## Ga3 Nb12 Pd1 (Pmmm)
r²SCAN results
nearest neighbours (Nb–Nb): 2.48 Å
nearest neighbours (Nb–Ga): 2.86 Å
nearest neighbours (Nb–Pd): 2.87 Å

## Au6 In1 Y2 (C2/m)
r²SCAN results
volume: 20.4 Å³/atom